DFT results

| crystal | symmetry | functional | result |
|---|---|---|---|
| La3CoAlS7 | P63 | DFT (r2SCAN) | me* along c 17 m_0 |
| K₃Cu(CN)₄ | #161 | DFT (r2SCAN) | in-plane electron effective mass m*ab 3.8 m_0; me* along c 5.1 m_0 |